Ba3Pd4In2 (C2/m) by r2SCAN -> Ba 5d partial density of states at the Fermi level per eV per Ba atom 0.47, Pd 4d partial density of states at the Fermi level per eV per Pd atom 0.17, In 5s partial density of states at the Fermi level per eV per In atom 0.051, In 5p partial density of states at the Fermi level per eV per In atom 0.67
Mg6RhPd5 (Cmmm) by r2SCAN -> Rh 4d partial density of states at the Fermi level per eV per Rh atom 0.26, Pd 4d partial density of states at the Fermi level per eV per Pd atom 0.17
Sc2Mn2GeSiC (Cm) by r2SCAN -> Sc 3d partial density of states at the Fermi level per eV per Sc atom 0.46, Mn 3d partial density of states at the Fermi level per eV per Mn atom 0.82, Ge 4s partial density of states at the Fermi level per eV per Ge atom 0.016, Ge 4p partial density of states at the Fermi level per eV per Ge atom 0.21, Si 3p partial density of states at the Fermi level per eV per Si atom 0.18, C 2p partial density of states at the Fermi level per eV per C atom 0.073
CrIr4CuGa2 (P4/mmm) by r2SCAN -> Cr 3d partial density of states at the Fermi level per eV per Cr atom 0.44, Ir 5d partial density of states at the Fermi level per eV per Ir atom 0.33, Cu 3d partial density of states at the Fermi level per eV per Cu atom 0.30, Ga 4s partial density of states at the Fermi level per eV per Ga atom 0.016, Ga 4p partial density of states at the Fermi level per eV per Ga atom 0.068
Ta2Pt3Zn (P4/mmm) by r2SCAN -> Ta 5d partial density of states at the Fermi level per eV per Ta atom 0.70, Pt 5d partial density of states at the Fermi level per eV per Pt atom 0.27, Zn 3d partial density of states at the Fermi level per eV per Zn atom 0.005
Zr3TiC2Sb2 (P3m1) by r2SCAN -> Zr 4d partial density of states at the Fermi level per eV per Zr atom 0.59, Ti 3d partial density of states at the Fermi level per eV per Ti atom 1.04, C 2p partial density of states at the Fermi level per eV per C atom 0.095, Sb 5s partial density of states at the Fermi level per eV per Sb atom 0.025, Sb 5p partial density of states at the Fermi level per eV per Sb atom 0.56
AgPd2Te4 (Fd-3m) by r2SCAN+rVV10 -> Ag 4d partial density of states at the Fermi level per eV per Ag atom 0.11, Pd 4d partial density of states at the Fermi level per eV per Pd atom 0.45, Te 5s partial density of states at the Fermi level per eV per Te atom 0.051, Te 5p partial density of states at the Fermi level per eV per Te atom 0.67
Rh3GaAl2 (P4/mmm) by r2SCAN -> Rh 4d partial density of states at the Fermi level per eV per Rh atom 0.31, Ga 4s partial density of states at the Fermi level per eV per Ga atom 0.012, Ga 4p partial density of states at the Fermi level per eV per Ga atom 0.15, Al 3p partial density of states at the Fermi level per eV per Al atom 0.13